DFT results

With PBEsol+D3(BJ), we obtain for BiGaMg2O6 [R3] an average electron effective mass of 0.32 m_e.